Formula  Space group  Theory  Formation energy from the elements [eV atom⁻¹]
ZrTa3C4  Pm-3m  PET-OMAD-S (machine-learned potential)  -0.77